Simulation summary

Q: What does DFT (PBEsol) give for D019 Mg3Cd (0001) (5.1 Å thick) (remark: doubtful)?
A: The total DOS at the Fermi energy is 0.468 states/eV per atom.